Calculations on a neutral C vacancy (site 1 of 2) in Ti5C4O (space group R-3m) (40-atom cell, from the pure elements) with PET-OMat-S (machine-learned potential) yield an E_form of 1.6 eV.
With DFT (PBEsol), we obtain for a neutral Sc vacancy (6-fold site) in Sc2CoSi2 (space group C2/m) (30-atom cell, from the pure elements) an E_form of 3.4 eV.
With N12, we obtain for a neutral missing tellurium atom (v_Te) (site 1 of 4) in Cd6SSeTe4 (space group #156) (36-atom cell, from the pure elements) (remark: doubtful: it includes the strain energy of another functional's geometry) an E_form of 2.6 eV.
Calculations on a neutral indium antisite on the arsenic site (In_As) in In3PAsSb (space group #115) (24-atom cell, from the pure elements) with HSE06 hybrid DFT (remark: doubtful: it includes the strain energy of another functional's geometry) yield an E_form of 2.4 eV.
Calculations on the neutral oxygen self-interstitial (O_i) in K4ThO4 (space group #12) (27-atom cell, from the pure elements) with HSE06 hybrid DFT (remark: doubtful: it includes the strain energy of another functional's geometry) yield an E_form of 0.4 eV.
With DFT (PBEsol), we obtain for a neutral Mg vacancy in MgYPd2 (space group P4/mmm) (32-atom cell, from the pure elements) an E_form of 2.1 eV.
Calculations on a neutral missing yttrium atom (v_Y) in a sheet of YFBr2 (36-atom cell, from the pure elements) with r²SCAN+rVV10 (remark: doubtful: it includes the strain energy of another functional's geometry) yield an E_form of 12.8 eV.
Calculations on neutral oxygen at an interstitial site (O_i) in Ba2RuH6 (space group #225) (36-atom cell, from the pure elements) with DFT (PBEsol) yield an E_form of -2.9 eV.
Calculations on a neutral Sc-on-Y antisite (site 2 of 2) in La2Y3ScTe6 (space group P-1) (36-atom cell, from the pure elements) with r²SCAN+SOC (remark: doubtful: it includes the strain energy of another functional's geometry) yield an E_form of 0.6 eV.
With r2SCAN meta-GGA, we obtain for a neutral Se vacancy (site 3 of 3) in Nb2W2S5Se3 (space group Cm) (24-atom cell, from the pure elements) (remark: doubtful: it includes the strain energy of another functional's geometry) an E_form of 3.3 eV.
Calculations on a neutral missing gold atom (v_Au) (next to 2 Au and 6 Sn) in Au2InSn3 (space group #187) (36-atom cell, from the pure elements) with HSE06 hybrid DFT (remark: doubtful: it includes the strain energy of another functional's geometry) yield an E_form of 0.5 eV.
With DFT (PBEsol), we obtain for a neutral sulfur antisite on the selenium site (S_Se) in Al2S2Se (space group #109) (40-atom cell, from the pure elements) an E_form of -0.3 eV.
With r2SCAN meta-GGA, we obtain for a neutral C interstitial in Sc3ZnO (space group P63/m) (30-atom cell, from the pure elements) an E_form of -0.4 eV.
Calculations on a neutral missing cadmium atom (v_Cd) (next to 4 Te) in Cd3Hg2SeTe4 (space group #160) (40-atom cell, from the pure elements) with rev-vdW-DF2 (remark: doubtful: it includes the strain energy of another functional's geometry) yield an E_form of 1.9 eV.
With r2SCAN meta-GGA, we obtain for a neutral missing manganese atom (v_Mn) (next to 2 Co, 9 Ni and 1 Pt) in Mn3Co2Pt2Ni5 (space group #6) (24-atom cell, from the pure elements) an E_form of 2.9 eV.
Calculations on a neutral Ga vacancy (site 5 of 8) in Ga8TeSe5S2 (space group P3m1) (48-atom cell, from the pure elements) with MACE-MPA-0+D3(BJ) (machine-learned potential) (remark: doubtful) yield an E_form of 2.1 eV.
With MS-PBEl, we obtain for a neutral missing sulfur atom (v_S) (site 1 of 4) in Sn4GeS4Se6 (space group #156) (45-atom cell, from the pure elements) (remark: doubtful: it includes the strain energy of another functional's geometry) an E_form of -0.7 eV.
With r²SCAN+D3(BJ)-ATM, we obtain for neutral lithium at an interstitial site (Li_i) in barium thiosilicate (Ba2SiS4) (space group #11) (28-atom cell, from the pure elements) an E_form of 0.8 eV.
With PET-OMAD-S (machine-learned potential), we obtain for a neutral missing yttrium atom (v_Y) (site 1 of 2) in Y6GaTe5 (space group #12) (36-atom cell, from the pure elements) an E_form of 2.1 eV.
With PET-OMAD-S (machine-learned potential), we obtain for a neutral La-on-Al antisite (4-fold site) in La2Pt4Al3Sn (space group P-4m2) (30-atom cell, from the pure elements) an E_form of 0.4 eV.
With r2SCAN meta-GGA, we obtain for a neutral missing calcium atom (v_Ca) in CaLaPd5As2 (space group #123) (36-atom cell, from the pure elements) an E_form of 3.5 eV.
With HSE06 hybrid DFT, we obtain for a neutral missing germanium atom (v_Ge) (5-fold site) in Ca2AgZn4Ge3 (space group #115) (30-atom cell, from the pure elements) (remark: doubtful: it includes the strain energy of another functional's geometry) an E_form of 1.3 eV.
Calculations on a neutral missing chlorine atom (v_Cl) (site 1 of 2) in Rb2PdCl3I (space group #38) (28-atom cell, from the pure elements) with DFT-LDA (remark: doubtful: it includes the strain energy of another functional's geometry) yield an E_form of 2.9 eV.
With AM05, we obtain for a neutral missing antimony atom (v_Sb) in half-Heusler NiMnSb (space group #216) (24-atom cell, from the pure elements) (remark: doubtful: it includes the strain energy of another functional's geometry) an E_form of 4.4 eV.
With r2SCAN meta-GGA, we obtain for a neutral titanium antisite on the palladium site (Ti_Pd) in TiCoPdGa (space group #119) (32-atom cell, from the pure elements) an E_form of 0.9 eV.
With vdW-DF, we obtain for a neutral Li-on-Al antisite in LiZn2AlO4 (space group I-42m) (40-atom cell, from the pure elements) (remark: doubtful: it includes the strain energy of another functional's geometry) an E_form of 7.0 eV.
With DFT-LDA, we obtain for a neutral missing phosphorus atom (v_P) (site 1 of 3) in Al7P3As4 (space group #160) (56-atom cell, from the pure elements) (remark: doubtful: it includes the strain energy of another functional's geometry) an E_form of 4.2 eV.
With r²SCAN+D3(BJ)-ATM+SOC, we obtain for a neutral germanium antisite on the vanadium site (Ge_V) in Ti2VGe2 (space group #127) (30-atom cell, from the pure elements) an E_form of 1.8 eV.
Calculations on a neutral Se vacancy in a sheet of PtSe2Br2 (20-atom cell, from the pure elements) with HSE06 hybrid DFT yield an E_form of 2.3 eV.
Calculations on a neutral P vacancy (site 4 of 4) in In7GaP8 (space group Fmm2) (32-atom cell, from the pure elements) with DFT-LDA (remark: doubtful: it includes the strain energy of another functional's geometry) yield an E_form of 2.7 eV.
With DFT (PBEsol), we obtain for a neutral missing gallium atom (v_Ga) in La3Zn2Ga (space group #65) (24-atom cell, from the pure elements) an E_form of 1.5 eV.
Calculations on a neutral Ag interstitial in CaAu4Ag2 (space group I4/mmm) (28-atom cell, from the pure elements) with r2SCAN meta-GGA yield an E_form of 2.4 eV.